Calculated properties

tetragonal Ga3CaSi [I4mm, no. 107]
functional: r2SCAN
density: 4.68 g/cm³
energy above competing phases: 78 meV/atom
cohesive energy: 3.37 eV/atom
states at Fermi level: 0.21 per eV per atom

triclinic SnRb2Te3 [P-1, no. 2]
functional: r2SCAN+rVV10
density: 4.38 g/cm³
energy above competing phases: 21 meV/atom
cohesive energy: 2.93 eV/atom